monoclinic TaOIBr in No. 12 | r2SCAN+rVV10 | D_calc 6.85 g/cm^3 | energy relative to competing phases 18 meV atom⁻¹ | cohesive energy Ec 5.15 eV/atom
UTa2NbC4 in R-3m | r2SCAN meta-GGA | D_calc 12.83 g/cm^3 | energy relative to competing phases 0 meV atom⁻¹ | cohesive energy Ec 7.92 eV/atom | electronic density of states at the Fermi level N(EF) 0.50 per eV per atom